DFT results

## the gas-phase dissociative ionization e⁻ + RuCpMe(CO) → RuMe(CO) + Cp⁺ + 2 e⁻
r2SCAN-D4//ωB97X-D3(BJ) results
remark: not checked against measurements
reaction threshold energy from thermochemistry at 0 K: 11.82 eV

## gas-phase reaction SiH2F2 → SiHF2 + H
a collision-limit estimate on CCSD(T)//PBE0-D3(BJ) results
remark: not checked against measurements
upper limit of log10 k∞ (k∞ in s⁻¹) at 200 °C: -27.6
upper limit of log10 k∞ (k∞ in s⁻¹) at 300 °C: -19.8
upper limit of log10 k∞ (k∞ in s⁻¹) at 400 °C: -14.3

## m-HfO2 (001) slab in vacuum (P21/c, 4 cation layers), surface oxygen replaced by fluorine (2 F per O), 2 O exchanged per side per 26 Å²
r2SCAN+rVV10 results
remark: not checked against measurements
cation layer 1 effective coordination number (layers numbered from the surface, mean of top and bottom): 6.5
cation layer 2 effective coordination number (layers numbered from the surface, mean of top and bottom): 6.8

## model SiOCH: methylated a-SiO2, 2.8 Si-CH3 nm⁻², 1.4 OH nm⁻², reaction C4H11O3Si* + H* → C4H10 + H2O3Si* at a full inhibitor layer of butyltrihydroxysilane (bound by Si(nBu)(OH)3 → SiC4H11O3* + H*; 2.8 per nm²), in-plane cell area 1.45 nm²
transition-state theory on r2SCAN+rVV10 results
remark: this method missed its lab check on layers' densities and losses; one patch of a glass that a learned potential made; the slab may have a lower form
Arrhenius Ea of the forward reaction at 250 °C: 2.40 eV
decadic logarithm of the prefactor k0 (in s⁻¹) for the forward step at 250 °C: 12.8
log10 of the forward rate coefficient in s⁻¹ at 250 °C: -10.3
decadic logarithm of the reverse reaction rate constant, k in s⁻¹, at 250 °C: -20.2

## *CH2NH2 → *CHNH2 + *H over Co(0001)
RPBE//rev-vdW-DF2 results
activation energy from the adsorbed reactant: 0.63 eV

## Ru(0001), with a full layer of H in fcc hollows, bis(ethylcyclopentadienyl)ruthenium adsorbed, 1.01 nm² cell
r2SCAN+rVV10 results
remark: not checked against measurements
E_ads of the molecule (negative = bound): -0.95 eV

## amorphous In-Ga-Zn oxide (In:Ga:Zn = 3:1:1), O atom (bonded to 2 In, 1 Ga and 1 Zn; 3.11 Å from the defect) at an O vacancy (charge 0; the missing O was bonded to 2 In and 2 Zn; nearest metals In at 1.7 Å, Zn at 2.1 Å, In at 2.2 Å, Zn at 2.6 Å and Ga at 3.2 Å)
HSE06 on r2SCAN geometries results
remark: such values missed their lab check; a learned potential made the glass
electric quadrupole coupling constant C_Q of the O-17 nucleus: 3.11 MHz

## clean CuO(111), reaction Cu* + BCl3(g) → [1 B in Cu's place, with 1 Cl adsorbed]* + CuCl2(g) at a top Cu atom (originally bonded to 3 O), 1.39 nm² slab cell
rev-vdW-DF2//r2SCAN+rVV10 results
remark: not checked against measurements; its electronic state is in doubt; r2SCAN+rVV10 distorts this crystal's cell
conversion reaction energy: -1.04 eV